PbBeSSe [P3m1] was studied in rev-vdW-DF2, where its formation energy equals -0.55 eV per atom.